{"formula": "In₂K₂Ru₈Sn₅Ta₃", "sg": "P4/mmm", "xc": "r²SCAN+rVV10", "formation energy from the elements [eV per atom]": -0.3}